With HSE06, we obtain for ordered ZnS₀.₅Se₀.₅ (space group P4̄m2) (+1.6% equibiaxial strain in (001)) a calculated smallest direct gap of 2.759 eV.